| compound | space group | case | method | remark | top optical phonon [cm⁻¹] |
|---|---|---|---|---|---|
| CmCl3 | P63/m | +3.6% shear strain between [11-20] and [1-100] | PBEsol | without LO-TO splitting | 261 |
| SrAl2TiO6 | R32 | - | SevenNet-l3i5 (machine-learned potential) | without LO-TO splitting | 806 |
| C28H24N2O4S4 | P-1 | - | rVV10 | without LO-TO splitting | 3148 |
| LiLuF4 | P2/c | - | PBEsol | without LO-TO splitting | 471 |
| CaZnO2 | Pmmn | - | PBEsol | without LO-TO splitting | 502 |
| MnIr3Ga4 | Im-3m | - | PET-OMat-S (machine-learned potential) | not the ground state; without LO-TO splitting | 238 |
| SbPOCl8 | Pnma | at 1 GPa | rVV10 | without LO-TO splitting | 1086 |
| rhombohedral C<sub>13</sub>P<sub>2</sub> | R-3m, no. 166 | - | PET-MAD-S 1.6 (machine-learned potential) | without LO-TO splitting | 1773 |